Calculated properties

## the gas-phase ligand exchange TaF5 + SiH2I2 → TaF4I + SiH2FI
r²SCAN-D4//ωB97X-D3(BJ) results
remark: not checked against measurements
reaction enthalpy at 298 K: -6.2 kJ/mol